Computed values

1. GaAl4P3As2(010) surface (Cm), d_slab = 7.8 Å: HSE06 mean distance to the nearest neighbour 2.354 Å, distance between the film's outermost nuclei 6.517 Å, shortest distance between two atoms 2.319 Å
2. AuAgCu4Y6 (I4/mmm): LDA (remark: doubtful: it includes the strain energy of another functional's geometry) energy of formation -0.35 eV per atom
3. AcNa2SbTe4 (P2/m), neutral tellurium on the antimony site, vs. pure elements, 32 atoms/cell: PBEsol defect formation energy 1.15 eV
4. TiHf3S6Se2 (Cm): SCAN+rVV10 calculated band gap 0.66 eV